Calculations on In2GaAlO6 in P-6m2 with DFT-PBEsol yield a volume of 11 Å³ per atom.